At the HSE06 hybrid DFT level, a neutral V_{La} center (site 4 of 4) in MgLa9Sn2 (P4/mmm) (24-atom cell) shows a density of states within about 0.4 eV of the Fermi energy of 1.032 states/eV per atom.
According to HSE06 hybrid DFT, a neutral V_{Ba} center (9-fold site) in Ba2As (Pnma) (24-atom cell) has a density of states within about 0.4 eV of the Fermi energy of 0.647 states/eV per atom.
According to DFT-LDA, a neutral Ti_{Zr} center in ordered Zr0.5Ti0.5N (I4_1/amd) (32-atom cell) has a density of states within about 0.4 eV of the Fermi energy of 0.433 states/eV per atom.
According to r2SCAN meta-GGA, Bi substituting for Sb in La4SbSe3 (I4/mmm) (1 in 5) has a density of states within about 0.4 eV of the Fermi energy of 0.562 states/eV per atom.
At the SOGGA level, a neutral Hf_{Zr} center in Hf2ZrS4Te2 (P3m1) (36-atom cell) shows a density of states within about 0.4 eV of the Fermi energy of 0.239 states/eV per atom.
According to HSE06 hybrid DFT, a neutral Zn vacancy (site 3 of 4) in Ta3MoZn8 (P3m1) (36-atom cell) has a density of states within about 0.4 eV of the Fermi energy of 0.326 states/eV per atom.
At the r2SCAN meta-GGA level, a neutral V_{O} center (site 6 of 8) in NbTi3O8 (Cm) (36-atom cell) shows a density of states within about 0.4 eV of the Fermi energy of 0.464 states/eV per atom.
At the r2SCAN meta-GGA level, BaNb4O6 (Cmmm) shows a density of states within about 0.4 eV of the Fermi energy of 0.235 states/eV per atom.
According to N12, a Pb_{Hf} center in CrHfCN (P4/mmm) (1 in 8) has a density of states within about 0.4 eV of the Fermi energy of 0.324 states/eV per atom, a total magnetization of the cell of 0.000 μ_B and a highest spin moment of any atom of 2.362 μ_B.
At the BEEF-vdW level, Hf3Ta4NbC8 (Cm) shows a density of states within about 0.4 eV of the Fermi energy of 0.286 states/eV per atom.
According to GGA-PBEsol, YSc2 (P-3m1) has a density of states within about 0.4 eV of the Fermi energy of 1.657 states/eV per atom.
At the r2SCAN meta-GGA level, InFeIr2O7 (Imma) (remark: not the ground state; doubtful) shows a density of states within about 0.4 eV of the Fermi energy of 0.401 states/eV per atom, a spin polarisation near the Fermi level of 40.16 %, a highest spin moment of any atom of 3.938 μ_B and an energy of mixing ΔE_mix (reference states: In2Ir2O7 and Fe2Ir2O7, both in space group Fd-3m) of -10.83 meV/atom.